Calculated properties

Crystal & Case & Theory & Remark & Quadrupole coupling C_Q of ¹⁷O [MHz] & Field-gradient asymmetry η \\
\hline
a-InGaZnO4 & O atom (bonded to 3 Ga and 1 Zn; 3.10 Å from the defect) at an O vacancy holding two H (charge 0; as two H on metals; the missing O was bonded to 2 In, 1 Ga and 1 Zn; nearest metals Ga at 2.1 Å, In at 2.2 Å, Zn at 2.3 Å, In at 2.5 Å and Zn at 3.2 Å) & DFT (r2SCAN) & such values missed their lab check; a learned potential made the glass & 2.17 & 0.79 \\